Simulation summary

Q: What does r²SCAN give for P$_3$Ru$_5$Sc$_2$ (Cmc2$_1$, No. 36)?
A: The plasma frequency is 1.72 eV, the root-mean-square Fermi velocity is 1.96 ×10⁵ m/s, the ρλ is 35.4 ×10⁻¹⁶ Ω m², the lowest free-carrier plasma energy is 1.45 eV, the maximum plasma energy ħω_p is 2.16 eV and the ρλ product along the best axis is 22.4 ×10⁻¹⁶ Ω m².

Task: estimate the r²SCAN result for Fe$_2$InLa$_2$ (Immm, No. 71).
Answer: plasma frequency 1.76 eV, root-mean-square Fermi velocity 1.94 ×10⁵ m/s, ρλ 33.1 ×10⁻¹⁶ Ω m², lowest free-carrier plasma energy 1.55 eV, maximum plasma energy ħω_p 1.88 eV and ρλ product along the best axis 29.4 ×10⁻¹⁶ Ω m²